DFT results

With hybrid DFT (HSE06), we obtain for Ge2LuO7Y (space group C2, #5) (remark: doubtful: it includes the strain energy of another functional's geometry) an excess enthalpy over a mechanical mixture of C2/m Lu2Ge2O7 and C2/m Y2Ge2O7 of -1.001 meV/atom.